Calculated properties

polar o-phase (Pca21) Hf0.5Zr0.5O2 (011) film with 8 layers of metal ions and vacuum on both sides, P along c, Hf and Zr ordered on alternate planes, F⁻ adsorption on the positive side and F-for-O substitution on the negative side, 2 of each per 37 Å²
functional: r2SCAN+rVV10
remark: not checked against measurements; includes the effect of the field from its faces' net charge; it may have no barrier to the lower form; only metastable
excess stress per face along the cell's 5.25 Å edge (positive if tensile): -1.84 N/m
excess stress per face perpendicular to the cell's 5.25 Å edge (positive if tensile): 3.52 N/m
magnitude of the shear excess stress per face along the cell's 5.25 Å edge: 0.12 N/m